DFT results

| Crystal | Theory | Remark | Segregation energy from its most stable site in bulk Cu (negative if bound) [eV] |
|---|---|---|---|
| Al transport along the Σ11 (332)/[11̄0] symmetric tilt grain boundary in face-centred cubic Cu | PBEsol | the same calculation in r2SCAN missed its lab check | -0.16 |